Relaxed structures from a DFT study of the reaction La-O + NH3 → La-NH2 + H-O of one molecule with one La-O bond in amorphous La2Hf2O7

They can include metastable forms, forms that only their symmetry keeps from distorting, and reference structures, such as a clean host or a free molecule. Many lattices were held, and may come from another functional. Learned potentials proposed many of the starting structures, and made any amorphous part.

A cell of the film after the reaction (3 H, 20 Hf, 20 La, 1 N and 70 O atoms), relaxed in r2SCAN+rVV10:
114
Lattice="11.8573 -0.4144 -0.0986 -0.4156 11.5964 -0.2173 -0.1021 -0.2218 11.5082" pbc="T T T"
H 6.284 7.567 -0.156
O 10.477 3.649 -0.088
Hf 3.985 6.097 -0.15
Hf 10.277 7.234 -0.106
O 11.48 8.965 -0.068
O 1.101 2.205 0.012
O 5.068 4.356 0.076
H 7.72 8.405 0.157
H 6.532 0.445 0.289
O 4.131 1.699 0.37
N 6.745 8.256 0.449
La 0.884 4.496 0.607
O 1.823 11.268 0.644
O 7.763 3.625 0.678
La 8.658 10.765 0.827
O 10.436 1.029 0.937
La 1.704 8.91 1.002
O 4.267 9.623 1.034
O 2.985 5.196 1.548
La 7.245 5.656 1.559
O 4.866 6.921 1.556
Hf 4.217 3.362 1.673
O 9.472 7.222 1.797
La 0.518 0.727 2.066
La 9.313 2.695 2.146
Hf 5.695 8.759 2.231
La 4.234 0.102 2.344
O 10.373 10.347 2.337
O 2.505 2.604 2.616
O 5.402 2.124 2.681
O 11.654 3.55 2.715
O 7.735 9.311 2.743
O 8.342 0.652 2.852
O 2.609 7.889 3.033
O 5.129 4.664 3.149
O -0.14 8.381 3.141
Hf 9.705 8.699 3.202
O 5.519 10.524 3.217
O 1.748 10.73 3.25
O 8.655 4.874 3.278
Hf 3.838 6.268 3.357
La 10.906 5.653 3.866
O 5.521 7.595 3.977
Hf 1.31 3.374 4.116
Hf 7.21 11.117 4.072
O 2.328 5.118 4.192
Hf 1.42 8.941 4.339
O 0.509 1.394 4.438
O 4.149 0.584 4.742
O 9.605 7.426 4.73
La 5.061 2.825 4.863
O 8.956 10.295 4.983
Hf 2.215 0.395 5.13
La 7.66 6.017 5.327
O 6.871 1.016 5.484
O 2.563 2.493 5.494
O 3.809 6.487 5.533
O 3.134 9.33 5.488
O 0.384 4.535 5.564
O 0.755 7.404 5.559
O 0.572 10.403 5.64
O 6.391 9.71 5.754
Hf 4.835 8.231 6.01
O 9.965 2.206 6.112
O 6.598 4.162 6.126
O 9.787 5.106 6.183
La 10.998 0.135 6.342
Hf 1.961 5.884 6.261
La 5.158 -0.094 6.838
Hf 8.168 9.567 6.818
O 5.997 6.912 7.029
La 10.732 7.219 7.04
O 8.395 7.605 7.043
O 2.688 0.425 7.125
Hf 11.014 3.665 7.081
La 7.873 2.453 7.215
O 4.681 2.509 7.441
O 2.804 4.442 7.37
O 8.853 0.023 7.613
Hf 2.557 2.468 7.622
O 10.165 9.568 7.568
O 4.444 9.304 7.722
La 2.015 9.721 7.732
O 0.422 2.46 7.801
La 4.999 5.097 7.881
O 2.578 7.127 7.872
O 0.318 5.709 7.962
O 6.397 0.751 8.569
O 9.792 3.442 8.684
O 7.153 9.506 8.669
O 0.503 8.538 8.972
O 6.939 3.983 9.109
La 7.633 7.185 9.222
O 10.07 7.161 9.299
Hf 7.974 -0.143 9.438
Hf 1.37 6.69 9.446
O 3.002 2.116 9.519
O 0.262 11.362 9.531
Hf 10.717 9.382 9.607
O 3.154 10.816 9.591
La 5.322 2.273 9.99
O 5.256 6.528 9.972
O 9.412 10.969 9.974
La 10.954 1.418 10.076
O 8.39 1.705 10.118
La 4.7 9.192 10.134
O 2.33 5.078 10.309
Hf 8.608 3.757 10.396
Hf 2.354 0.577 10.71
O 2.812 7.646 10.759
O 8.96 8.619 10.84
O 8.514 5.734 10.998
O 6.332 11.115 10.993
O 0.177 6.536 11.351
